{"formula": "gaseous Mo(CO)2⁺", "case": "sextet, cation of: dicarbonylmolybdenum", "xc": "ωB97X-D3(BJ)", "Hirshfeld charge q(Mo) [e]": 0.59, "Hirshfeld charge per carbonyl ligand [e]": 0.20, "Hirshfeld spin population ρ_spin(Mo)": 4.60, "Hirshfeld spin density on each carbonyl ligand": 0.20}
{"formula": "gaseous Mo(PH3)⁺", "case": "sextet, cation of: (phosphine)molybdenum", "xc": "ωB97X-D3(BJ)", "Hirshfeld charge q(Mo) [e]": 0.63, "Hirshfeld charge of the phosphine ligand [e]": 0.37, "Hirshfeld spin population ρ_spin(Mo)": 4.81, "spin population on the PH3 fragment from Hirshfeld analysis": 0.19}
{"formula": "gaseous Mo(SiH3)F5⁺", "case": "doublet, rearranged, cation of: pentafluoro(silyl)molybdenum", "xc": "ωB97X-D3(BJ)", "Hirshfeld charge q(Mo) [e]": 1.20, "lowest net atomic charge on F from Hirshfeld population analysis [e]": -0.14, "most positive fluorine Hirshfeld atomic charge [e]": -0.11, "Hirshfeld spin population ρ_spin(Mo)": 0.79, "lowest spin population on an individual fluorine atom from Hirshfeld analysis": 0.01, "highest Hirshfeld spin population among the fluorine atoms": 0.09}
{"formula": "gaseous MoEt⁺", "case": "quintet, rearranged, cation of: ethylmolybdenum", "xc": "ωB97X-D3(BJ)", "Hirshfeld charge q(Mo) [e]": 0.85, "Hirshfeld spin population ρ_spin(Mo)": 3.88}
{"formula": "gaseous MoOF2⁻", "case": "doublet, anion of: difluorooxomolybdenum", "xc": "ωB97X-D3(BJ)", "Hirshfeld charge q(Mo) [e]": 0.24, "Hirshfeld charge q(O) [e]": -0.48, "Hirshfeld atomic charge of each F [e]": -0.38, "Hirshfeld spin population ρ_spin(Mo)": 0.94, "Hirshfeld spin population ρ_spin(O)": -0.03, "integrated spin density on each F atom (Hirshfeld partitioning)": 0.05}
{"formula": "gaseous Mo(O)Et", "case": "name: ethyloxomolybdenum", "xc": "ωB97X-D3(BJ)", "Hirshfeld charge q(Mo) [e]": 0.52, "Hirshfeld charge q(O) [e]": -0.39, "Hirshfeld partial charge on the ethyl (Et) ligand [e]": -0.12, "Hirshfeld spin population ρ_spin(Mo)": 2.79, "Hirshfeld spin population ρ_spin(O)": 0.05, "Hirshfeld spin on the Et ligand": 0.16}
{"formula": "gaseous Mo(PF3)5", "case": "name: pentakis(trifluorophosphine)molybdenum", "xc": "ωB97X-D3(BJ)", "Hirshfeld charge q(Mo) [e]": 0.01, "least positive Hirshfeld charge on one trifluorophosphine ligand [e]": -0.06, "most positive Hirshfeld charge on one trifluorophosphine ligand [e]": 0.01}
{"formula": "gaseous MoClI⁻", "case": "sextet, anion of: chloroiodomolybdenum", "xc": "ωB97X-D3(BJ)", "Hirshfeld charge q(Mo) [e]": 0.00, "Hirshfeld charge q(Cl) [e]": -0.49, "Hirshfeld charge q(I) [e]": -0.51, "Hirshfeld spin population ρ_spin(Mo)": 4.68, "Hirshfeld spin population ρ_spin(Cl)": 0.15, "Hirshfeld spin population ρ_spin(I)": 0.18}
{"formula": "gaseous Mo(acac)⁺", "case": "quintet, cation of: (acetylacetonato)molybdenum", "xc": "ωB97X-D3(BJ)", "Hirshfeld charge q(Mo) [e]": 0.86, "Hirshfeld charge on the acac ligand [e]": 0.14, "Hirshfeld spin population ρ_spin(Mo)": 3.72, "Hirshfeld spin population on the acetylacetonato ligand": 0.28}
{"formula": "gaseous MoF2Cl", "case": "name: chlorodifluoromolybdenum", "xc": "ωB97X-D3(BJ)", "Hirshfeld charge q(Mo) [e]": 0.74, "Hirshfeld atomic charge of each F [e]": -0.26, "Hirshfeld charge q(Cl) [e]": -0.21, "Hirshfeld spin population ρ_spin(Mo)": 2.71, "integrated spin density on each F atom (Hirshfeld partitioning)": 0.09, "Hirshfeld spin population ρ_spin(Cl)": 0.11}